Simulation summary

Ge(111), with one Br on each top Ge atom, etch step Cl2(g) → Cl (on a further Br) + Cl (on a further Ge), with the surface's Ge-Br parted, which frees BrCl (the first reaction of Cl2 near the Ge-Ge back bond of (*Ge)3GeBr), 1.25 nm² cell by r²SCAN+rVV10 → Cl-Cl distance at the transition state, a bond that the reaction breaks 3.04 Å, lower-bound estimate of the imaginary harmonic frequency at the transition state 214 cm⁻¹